When ordered Zn0.75Cd0.25As2 in P-3m1 is calculated with DFT (LDA), the formation energy referenced to the P-3m1 phases of CdAs2 and ZnAs2 is 9.355 meV/atom.